Computed values

formula & space group & case & method & valence band maximum below the vacuum level [eV] \\
\hline
monoclinic ZrO2 & P21/c & (010) surface, 5.2 Å film & revPBE & 3.80 \\